(11-20)-oriented Cd3ZnS4 surface (R3m), film thickness 10.1 Å; r²SCAN; calculated E_g^dir 2.136 eV